{"compound": "cubic LiBeIrCu", "space_group": "F-43m, no. 216", "system": "Ni at the Ir position, 25% Ni doping", "method": "LDA", "remark": "doubtful", "density of states within about 0.4 eV of the Fermi level [states/eV per atom]": 0.287}
{"compound": "hexagonal YRu3B2", "space_group": "P6/mmm, no. 191", "system": "Lu at the Y position, 25% Lu doping", "method": "r²SCAN", "density of states within about 0.4 eV of the Fermi level [states/eV per atom]": 0.635}